DFT results

## quartz (SiO₂) in P3₂21, C_{O}–Cuᵢ pair, charge +1, spin 1, about C1 symmetry, nucleus: Cu with 1 C at 1.90 Å and 3 O at 2.05 to 2.11 Å, part of the defect, 1.9 Å from the atom with the most spin
hybrid DFT (HSE06) results
remark: not checked against measurements; the ground state is unsure
quadrupole coupling eQVzz/h of ⁶³Cu: -49.0 MHz
field-gradient asymmetry η: 0.60